First-principles data

low-density non-crystalline InGaZnO4 (mass density 4.75 g/cm³), In atom (bonded to 5 O; 3.56 Å from the defect) at an O vacancy holding one H (charge +1; as H on metal; the missing O was bonded to 1 In and 3 Zn; nearest metals Zn at 1.9 Å, In at 1.9 Å, Zn at 2.0 Å, Zn at 3.1 Å and Zn at 3.2 Å)
functional: HSE06 on r2SCAN geometries
remark: such values missed their lab check, which had only other elements; a learned potential made the glass; the sign means little, as η is near 1
quadrupole coupling C_Q of ¹¹⁵In: 258 MHz

amorphous multicomponent oxide with In, Ga and Zn cations in a mole ratio of 3:1:2, In atom (with a share of the trapped electrons; neighbours O at 2.19, 2.20 and 2.21 Å; nearest metal Zn at 2.75 Å; 1.45 Å from the defect) at an O vacancy (charge 0; the missing O was bonded to 1 In, 1 Ga and 2 Zn; nearest metals In at 1.4 Å, Zn at 1.8 Å, Zn at 2.6 Å, Ga at 3.0 Å and Ga at 3.6 Å)
functional: DFT (r2SCAN)
remark: such values missed their lab check, which had only other elements; a learned potential made the glass
quadrupole coupling C_Q of ¹¹⁵In: -274 MHz
field-gradient asymmetry η: 0.54

amorphous multicomponent oxide with In, Ga and Zn cations in a mole ratio of 2:1:1, In atom (bonded to 5 O; 2.70 Å from the defect) at interstitial H (charge +1; as a hydroxyl; nearest metals Zn at 2.5 Å, In at 2.6 Å, In at 2.7 Å, In at 2.9 Å and In at 3.2 Å)
functional: DFT (r2SCAN)
remark: such values missed their lab check, which had only other elements; a learned potential made the glass
quadrupole coupling C_Q of ¹¹⁵In: 244 MHz
field-gradient asymmetry η: 0.79

amorphous In-Ga-Zn oxide (In:Ga:Zn = 1:1:2), In atom (bonded to 6 O; 2.71 Å from the defect) at interstitial H (charge +1; as a hydroxyl; nearest metals Zn at 2.2 Å, Zn at 2.5 Å, Zn at 2.5 Å, In at 2.7 Å and Zn at 3.1 Å)
functional: DFT (r2SCAN)
remark: such values missed their lab check, which had only other elements; a learned potential made the glass
quadrupole coupling C_Q of ¹¹⁵In: -305 MHz
field-gradient asymmetry η: 0.36

amorphous multicomponent oxide with In, Ga and Zn cations in a mole ratio of 3:1:1, In atom (bonded to 5 O; to 6 O without the defect; 2.64 Å from the defect) at an O vacancy (charge 0; the missing O was bonded to 3 In and 1 Ga; nearest metals In at 2.1 Å, In at 2.1 Å, Ga at 2.2 Å, In at 2.4 Å and In at 2.6 Å)
functional: HSE06 on r2SCAN geometries
remark: such values missed their lab check, which had only other elements; a learned potential made the glass; it may ionize in a larger cell
quadrupole coupling C_Q of ¹¹⁵In: -150 MHz

amorphous multicomponent oxide with In, Ga and Zn cations in a mole ratio of 5:1:3, In atom (bonded to 5 O at 2.02 to 2.20 Å), sample 3, generated by quenching, no defect introduced
functional: DFT (r2SCAN)
remark: such values missed their lab check, which had only other elements; a learned potential made the glass
quadrupole coupling C_Q of ¹¹⁵In: -173 MHz
field-gradient asymmetry η: 0.74

amorphous multicomponent oxide with In, Ga and Zn cations in a mole ratio of 4:2:3, In atom (bonded to 6 O; 3.83 Å from the defect) at interstitial H (charge -1; as a hydroxyl; nearest metals Zn at 2.7 Å, Ga at 2.7 Å, Zn at 2.7 Å, In at 2.8 Å and In at 3.0 Å)
functional: HSE06 on r2SCAN geometries
remark: such values missed their lab check, which had only other elements; a learned potential made the glass; metals trap two of the electrons, and in HSE06 such forms are almost never as stable as charge +1; includes a lasting rearrangement of the glass
quadrupole coupling C_Q of ¹¹⁵In: 103 MHz

amorphous multicomponent oxide with In, Ga and Zn cations in a mole ratio of 10:1:1, In atom (bonded to 6 O; 3.91 Å from the defect) at an O vacancy (charge 0; the missing O was bonded to 2 In and 1 Zn; nearest metals In at 1.7 Å, In at 1.9 Å, Zn at 2.1 Å, In at 3.4 Å and In at 3.5 Å)
functional: LAK on r2SCAN geometries
remark: such values missed their lab check, which had only other elements; a learned potential made the glass; it may ionize in a larger cell
quadrupole coupling C_Q of ¹¹⁵In: 239 MHz

amorphous In2O3, In atom (bonded to 4 O; to 5 O without the defect; 2.48 Å from the defect) at an O vacancy (charge 0; the missing O was bonded to 3 In; nearest metals In at 1.8 Å, In at 1.8 Å, In at 2.5 Å, In at 3.4 Å and In at 3.7 Å)
functional: HSE06 on r2SCAN geometries
remark: such values missed their lab check, which had only other elements; a learned potential made the glass
quadrupole coupling C_Q of ¹¹⁵In: 364 MHz

amorphous multicomponent oxide with In, Ga and Zn cations in a mole ratio of 4:1:1, In atom (bonded to 5 O; 3.98 Å from the defect) (the higher in coupling of 2 such) at an O vacancy (charge 0; the missing O was bonded to 2 In and 1 Ga; nearest metals In at 1.6 Å, In at 1.8 Å, Ga at 2.8 Å, In at 3.2 Å and In at 3.9 Å)
functional: HSE06 on r2SCAN geometries
remark: such values missed their lab check, which had only other elements; a learned potential made the glass; includes a lasting rearrangement of the glass
quadrupole coupling C_Q of ¹¹⁵In: 248 MHz

In-Zn-O in the amorphous phase (In:Zn at. ratio 1:1), In atom (bonded to 4 O; to 5 O without the defect; 2.59 Å from the defect) at interstitial H (charge -1; as a hydroxyl; nearest metals Zn at 2.5 Å, Zn at 2.5 Å, Zn at 2.6 Å, In at 2.6 Å and In at 2.6 Å)
functional: LAK on r2SCAN geometries
remark: such values missed their lab check, which had only other elements; a learned potential made the glass; metals trap two of the electrons, and in HSE06 such forms are almost never as stable as charge +1; the sign means little, as η is near 1
quadrupole coupling C_Q of ¹¹⁵In: -130 MHz

amorphous multicomponent oxide with In, Ga and Zn cations in a mole ratio of 1:3:2, In atom (with a share of the trapped electrons; neighbours O at 2.20, 2.30 and 2.45 Å; nearest metal Ga at 3.03 Å; 2.65 Å from the defect) at interstitial H (charge -1; as a hydroxyl; nearest metals Zn at 2.4 Å, In at 2.7 Å, In at 2.8 Å, Ga at 2.8 Å and Ga at 3.0 Å)
functional: LAK on r2SCAN geometries
remark: such values missed their lab check, which had only other elements; a learned potential made the glass; it may ionize in a larger cell; metals trap two of the electrons, and in HSE06 such forms are almost never as stable as charge +1
quadrupole coupling C_Q of ¹¹⁵In: -257 MHz
field-gradient asymmetry η: 0.78